Calculated properties

Compound & Symmetry & Case & Theory & Remark & Result \\
\hline
Co$_{4}$Cu$_{5}$Pt & P3m1 & - & EAM (force field) & - & B$_{0}$ 149 GPa \\
WMo6 & I4/mmm & - & DFT-LDA & - & theoretical bandgap energy 0.00 eV \\
BiBa$_{2}$KO$_{5}$ & Immm & -0.5% biaxial strain in the (010) plane & LAK & - & m$_{e}$* 0.74 m_0 \\
Y5Rh2O12 & C2/m & at 8 GPa & r2SCAN meta-GGA & - & total magnetic moment per atom 0.16 μB/atom \\
AlGa$_{2}$As$_{3}$ & I$\bar{4}$m2 & +2.4% biaxial strain in the (001) plane & MS2 & - & E(ε) − E(0) 8.551 meV atom⁻¹; mean in-plane stress σ$_{∥}$ (positive = tensile) 2.585 GPa \\
WNbTa$_{6}$C$_{4}$N$_{4}$ & Fmm2 & -1% uniaxial strain along [010] & r2SCAN meta-GGA & - & mean density of states in a window of roughly ±0.4 eV centred on E$_{F}$ 0.426 states/eV per atom; E(ε) − E(0) 1.844 meV atom⁻¹; uniaxial normal stress (compression negative) -5.446 GPa \\
NbRu2Li & Fm-3m & - & r2SCAN meta-GGA & - & B$_{0}$ 193 GPa \\
V2Ga3 & P-1 & - & PET-MAD-S 1.6 (machine-learned potential) & - & B$_{0}$ 122 GPa \\
Bi-IV & Cmce & +4.5% uniaxial strain along [001] & HSE06 hybrid DFT & - & uniaxial normal stress (compression negative) 0.858 GPa \\
Ag2In5 & C2/m & - & HSE06 hybrid DFT & doubtful: it includes the strain energy of another functional's geometry & formation energy per atom 0.02 eV atom⁻¹ \\
Sc$_{2}$YAs$_{3}$ & I4/mmm & on the lattice of YSc2Sb3 & r2SCAN meta-GGA & - & theoretical bandgap energy 0.00 eV \\
MoNbTe$_{4}$ & Amm2 & +0.8% uniaxial strain along [100] & r2SCAN+rVV10 & - & longest Nb–neighbour distance in the first coordination sphere 2.796 angstrom; ⟨ε$_{⊥}$⟩ -0.268 % \\
Hf8Ru3Zn & P4/mmm & - & r2SCAN meta-GGA & - & mean density of states in a window of roughly ±0.4 eV centred on E$_{F}$ 0.799 states/eV per atom; isotropic shear modulus μ (Hill approximation) 76.31 GPa; Young's modulus (Voigt–Reuss–Hill average) 194.8 GPa; elastic modulus C$_{11}$ 277.7 GPa; elastic modulus C$_{12}$ 79.07 GPa; elastic modulus C$_{13}$ 99.16 GPa \\
Ni$_{2}$CoMoSi$_{5}$ & Imm2 & -1% biaxial strain in the (100) plane & DFT (PBEsol) & - & mean density of states in a window of roughly ±0.2 eV centred on E$_{F}$ 0.549 states/eV per atom; E(ε) − E(0) 2.888 meV atom⁻¹; mean in-plane stress σ$_{∥}$ (positive = tensile) -3.448 GPa \\
Cd$_{2}$PbS$_{3}$ & P3m1 & - & MACE-MPA-0 (machine-learned potential) & - & formation energy per atom -0.53 eV atom⁻¹ \\
Co$_{6}$MoTa & P$\bar{6}$m2 & - & LAK & doubtful: it includes the strain energy of another functional's geometry & formation energy per atom 0.32 eV atom⁻¹ \\
Au & Fm$\bar{3}$m & +1.5% biaxial strain in the (111) plane & rSCAN & - & mean density of states in a window of roughly ±0.2 eV centred on E$_{F}$ 0.271 states/eV per atom; average electron speed at the Fermi level 14.31 10⁵ m/s; mean in-plane stress σ$_{∥}$ (positive = tensile) 1.441 GPa \\
CdNbI$_{4}$ & C2/m & - & r2SCAN+D3(BJ) & doubtful: the cells may be in different spin or electronic states, so their differences needn't come from the stated change & mean distance between the niobium site and the 6 closest atoms 2.844 angstrom \\
Al$_{5}$Cr$_{2}$V$_{2}$ & Immm & +2% biaxial strain in the (001) plane & DFT (PBEsol) & - & total magnetic moment per atom 0.21 μB/atom \\
ordered Mg$_{0.5}$Hg$_{0.5}$PbAs$_{2}$ & I$\bar{4}$ & on the lattice of MgHgSn2As4 & GAM & - & isotropic shear modulus μ (Hill approximation) 18.22 GPa; Young's modulus (Voigt–Reuss–Hill average) 48.18 GPa; elastic modulus C$_{11}$ 60.37 GPa; elastic modulus C$_{12}$ 37.44 GPa; elastic modulus C$_{13}$ 37.84 GPa; elastic modulus C$_{33}$ 59.25 GPa \\
C$_{8}$H$_{6}$N$_{2}$O$_{2}$S$_{4}$ & P$\bar{1}$ & at 1.5 GPa & PBEsol+D3 & - & reciprocal of the direction-averaged inverse hole effective mass 0.600 m_0 \\
Al$_{3}$Ga$_{2}$InSb$_{6}$ & R3 & - & MS1 & - & reciprocal of the direction-averaged inverse hole effective mass 0.107 m_0 \\
PbCoIrO$_{6}$ & P$\bar{3}$1c & - & MACE-MPA-0 (machine-learned potential) & - & isotropic shear modulus μ (Hill approximation) 37.74 GPa; Young's modulus (Voigt–Reuss–Hill average) 97.44 GPa; maximum zone-centre phonon frequency ω$_{max}$ of the modelled cell 568.1 cm⁻¹; energy relative to the P312 ordering -2.209 meV atom⁻¹; Hill-averaged Poisson ratio 0.291; polycrystalline P-wave velocity 4.004 km/s \\
ordered Hg$_{0.2}$Mg$_{0.8}$S & I$\bar{4}$ & - & PBE0 & - & theoretical bandgap energy 4.10 eV \\
C$_{4}$H$_{4}$GaI$_{3}$N$_{2}$ & P$\bar{1}$ & - & HSE06+D3(BJ) & doubtful & m$_{e}$* 5.03 m_0 \\
AsSeBr & P6$_{3}$mc & - & HSE06+D3 & - & crystallographic density D$_{x}$ 4.990 g/cm³; mean distance to the closest neighbouring atom 2.659 angstrom; unit cell dimension a 3.746 angstrom; cell parameter along the c axis 12.80 angstrom; mean distance between the arsenic site and the 6 closest atoms 2.697 angstrom \\
CoCa$_{3}$O & Pm$\bar{3}$m & spins parallel & DFT (PBEsol) & - & total magnetic moment per atom 0.15 μB/atom \\
Ni$_{2}$IrV$_{2}$Si$_{4}$ & P3m1 & - & PBEsol+DMFT & - & maximum long-time d-shell magnetic moment in the paramagnetic phase 0.783 μ_B; largest instantaneous d-shell magnetic moment 2.088 μ_B; quasiparticle mass renormalization 1.596 \\
Mg4CuGa & I422 & +0.8% biaxial strain in the (110) plane & r2SCAN-L & - & theoretical bandgap energy 0.00 eV \\
Pt$_{4}$Mg$_{2}$B & Cmmm & -1% biaxial strain in the (001) plane & PET-OMAD-S (machine-learned potential) & - & V/N 14.5 Å³ per atom \\
Cu7Co & I4/mmm & - & r2SCAN meta-GGA & - & theoretical bandgap energy 0.00 eV \\
Sn$_{4}$SiCGe$_{4}$ & P1 & at 3 GPa & r2SCAN meta-GGA & - & unit cell dimension a 5.713 angstrom; length of lattice vector b 6.899 angstrom; cell parameter along the c axis 6.975 angstrom; crystallographic density D$_{x}$ 5.814 g/cm³; mean distance to the closest neighbouring atom 2.278 angstrom; smallest first-neighbour distance of carbon 1.881 angstrom \\